First-principles data

DFT-r2SCAN run on Hf4NbN5 (01-12) surface (#166) finished: WF = 2.83 eV
DFT-r2SCAN run on AlIr2O6 (101) surface (#136) finished: WF = 6.57 eV
r²SCAN+rVV10 run on ScTiO (110) surface (#129) finished: WF = 3.05 eV
DFT-r2SCAN run on Ca3Au2Bi2 (112) surface (#71) finished: WF = 3.97 eV
r²SCAN+rVV10 run on FeVTe3 (100) surface (#11) finished: WF = 4.91 eV
DFT-r2SCAN run on Pd5B2 (C2/c), (100) surface finished: WF = 4.53 eV
r²SCAN+rVV10 run on NbSe3 (100) surface (#11) finished: WF = 5.13 eV
DFT-r2SCAN run on HfNi2 (110) surface (#139), no spin finished: WF = 4.07 eV
DFT-r2SCAN run on Zr2Si (111) surface (#140) finished: WF = 3.66 eV
DFT-r2SCAN run on ScZrOs2 (311) surface (#225) finished: WF = 3.44 eV
DFT-r2SCAN run on W2OsB2 (110) surface (#58) finished: WF = 4.81 eV
DFT-r2SCAN run on Ti3CrCo2 (131) surface (#65), no spin finished: WF = 4.43 eV